Calculations on the 99Ru Mössbauer resonance in Ra3Mn2RuO9 in R3m with r²SCAN yield a Ru isomer shift δ (vs. Ru metal) of -0.29 mm/s, a quadrupolar coupling constant at the Ru nucleus of 1.33 mm/s, an EFG V_zz (Ru) of 17.1 ×10²¹ V/m² and an asymmetry parameter of the electric field gradient at Ru of 0.30.
Calculations on the 99Ru Mössbauer resonance in Ca2RuGa6 in P-3m1 with r²SCAN yield a Ru isomer shift δ (vs. Ru metal) of -0.40 mm/s, a quadrupolar coupling constant at the Ru nucleus of -0.12 mm/s, an EFG V_zz (Ru) of -1.49 ×10²¹ V/m² and an asymmetry parameter of the electric field gradient at Ru of 0.00.
With r²SCAN, we obtain for the 99Ru Mössbauer spectrum of Sr3Fe2RuO9 in P4/mmm a Ru isomer shift δ (vs. Ru metal) of 0.00 mm/s, a quadrupolar coupling constant at the Ru nucleus of -0.80 mm/s, an EFG V_zz (Ru) of -10.3 ×10²¹ V/m² and an asymmetry parameter of the electric field gradient at Ru of 0.07.
Calculations on the 99Ru Mössbauer resonance in Y4RuZn3 in Pmmm with r²SCAN yield a Ru isomer shift δ (vs. Ru metal) of -0.03 mm/s, a quadrupolar coupling constant at the Ru nucleus of 0.32 mm/s, an EFG V_zz (Ru) of 4.16 ×10²¹ V/m² and an asymmetry parameter of the electric field gradient at Ru of 0.06.
Calculations on the 99Ru Mössbauer resonance in C32H32ClN4O4Ru2 in I-4 with r2SCAN+rVV10 yield a Ru isomer shift δ (vs. Ru metal) of -0.25 mm/s, a quadrupolar coupling constant at the Ru nucleus of -1.11 mm/s, an EFG V_zz (Ru) of -14.3 ×10²¹ V/m² and an asymmetry parameter of the electric field gradient at Ru of 0.21.
Calculations on the 99Ru Mössbauer resonance in Ca3Ru2Zn9 in Immm with r²SCAN yield a Ru isomer shift δ (vs. Ru metal) of -0.42 mm/s, a quadrupolar coupling constant at the Ru nucleus of 0.11 mm/s, an EFG V_zz (Ru) of 1.36 ×10²¹ V/m² and an asymmetry parameter of the electric field gradient at Ru of 0.24.
With r²SCAN, we obtain for the 99Ru Mössbauer resonance in ThRu4As12 in Im-3 a Ru isomer shift δ (vs. Ru metal) of -0.36 mm/s, a quadrupolar coupling constant at the Ru nucleus of 0.34 mm/s, an EFG V_zz (Ru) of 4.35 ×10²¹ V/m² and an asymmetry parameter of the electric field gradient at Ru of 0.00.
With r²SCAN, we obtain for the 99Ru Mössbauer resonance in RuPt7 in Fm-3m a Ru isomer shift δ (vs. Ru metal) of -0.42 mm/s.
Calculations on the 99Ru Mössbauer resonance in RuBr3F in P2/c with r2SCAN+rVV10 yield a Ru isomer shift δ (vs. Ru metal) of -0.57 mm/s, a quadrupolar coupling constant at the Ru nucleus of -1.09 mm/s, an EFG V_zz (Ru) of -14.1 ×10²¹ V/m² and an asymmetry parameter of the electric field gradient at Ru of 0.02.
Calculations on the 99Ru Mössbauer spectrum of Ta6RuRh5 in Immm with r²SCAN yield a Ru isomer shift δ (vs. Ru metal) of 0.04 mm/s and a quadrupolar coupling constant at the Ru nucleus of 0.03 mm/s.
Calculations on the 99Ru Mössbauer resonance in La6Ge2RuS14 in P3 with r²SCAN yield a Ru isomer shift δ (vs. Ru metal) of -0.76 mm/s, a quadrupolar coupling constant at the Ru nucleus of -0.06 mm/s, an EFG V_zz (Ru) of -0.81 ×10²¹ V/m² and an asymmetry parameter of the electric field gradient at Ru of 0.00.
With r²SCAN, we obtain for the 99Ru Mössbauer spectrum of W3RuIr2 in P4/mmm a Ru isomer shift δ (vs. Ru metal) of 0.05 mm/s, a quadrupolar coupling constant at the Ru nucleus of -0.02 mm/s, an EFG V_zz (Ru) of -0.20 ×10²¹ V/m² and an asymmetry parameter of the electric field gradient at Ru of 0.00.
With r²SCAN, we obtain for the 99Ru Mössbauer resonance in Ta3RuB7 in Cmcm a Ru isomer shift δ (vs. Ru metal) of -0.30 mm/s, a quadrupolar coupling constant at the Ru nucleus of -0.30 mm/s, an EFG V_zz (Ru) of -3.82 ×10²¹ V/m² and an asymmetry parameter of the electric field gradient at Ru of 0.86.
Calculations on the 99Ru Mössbauer resonance in ZrCoRuSi2 in I-4m2 with r²SCAN yield a Ru isomer shift δ (vs. Ru metal) of -0.17 mm/s, a quadrupolar coupling constant at the Ru nucleus of 0.22 mm/s, an EFG V_zz (Ru) of 2.81 ×10²¹ V/m² and an asymmetry parameter of the electric field gradient at Ru of 0.00.
Calculations on the 99Ru Mössbauer resonance in Mg2NiRuAs2 in Ibam with r²SCAN yield a Ru isomer shift δ (vs. Ru metal) of -0.56 mm/s, a quadrupolar coupling constant at the Ru nucleus of 0.14 mm/s, an EFG V_zz (Ru) of 1.86 ×10²¹ V/m² and an asymmetry parameter of the electric field gradient at Ru of 0.84.
Calculations on the 99Ru Mössbauer resonance in ScRuGa2 in P21/m with r²SCAN yield a Ru isomer shift δ (vs. Ru metal) of -0.33 mm/s, a quadrupolar coupling constant at the Ru nucleus of -0.35 mm/s, an EFG V_zz (Ru) of -4.58 ×10²¹ V/m² and an asymmetry parameter of the electric field gradient at Ru of 0.12.